DFT results

| crystal | system | functional | remark | result |
|---|---|---|---|---|
| Si(001) 2x1 (rest of the surface covered with Cl) | reaction NH3(g) → NH2* + H* (dissociative adsorption) at the two atoms of one dimer (bare Si and bare Si), simulation cell of area 2.36 nm² | transition-state theory on HSE06-D3(BJ)//r²SCAN+rVV10 with a ωB97M-V cluster correction | r2SCAN+rVV10 missed its lab check on barriers | log10 surface reaction rate constant (s⁻¹, from the adsorbed state, 400 °C) 4.4; log10 surface reaction rate constant (s⁻¹, from the adsorbed state, 600 °C) 6.4; log10 surface reaction rate constant (s⁻¹, from the adsorbed state, 800 °C) 7.6; log10 surface reaction rate constant (s⁻¹, from the adsorbed state, 1000 °C) 8.5 |
| gaseous IrH2 | name: iridium dihydride | ωB97M-V//ωB97X-D3(BJ) | a ground state's spin is unsure | Ir 5d character of the excess-electron orbital in the relaxed anion 61 %; Ir 6s character of the excess-electron orbital in the relaxed anion 34 %; excess-electron MO fraction outside the free atoms' occupied AO shells (optimized anion) 5 %; rms radius of the added electron's orbital at the anion equilibrium geometry 1.7 Å |
| a-Ga2O3 | Ga atom (neighbours O at 1.87, 1.87, 1.88 and 1.91 Å; nearest metal Ga at 2.91 Å; 5.19 Å from the defect) at interstitial H (charge 0; as a hydroxyl; nearest metals Ga at 2.2 Å, Ga at 2.6 Å, Ga at 2.7 Å, Ga at 2.7 Å and Ga at 2.7 Å) | DFT-r2SCAN | a learned potential made the glass; this form is never the stable one in HSE06 | s contribution to the local spin moment in the PAW sphere 0.002 electrons; spin-up minus spin-down p occupancy of the atom's PAW sphere 0.001 electrons; d spin density integrated over the atom's PAW sphere 0.001 electrons |
| N2H4* → 2 NH2* on Br-precovered Mo(110) (3.6 Br/nm²) | A = 1.12 nm² | RPBE//rev-vdW-DF2 | any barrier to entering the layer is left out | apparent activation energy relative to the gas-phase reactant -0.51 eV |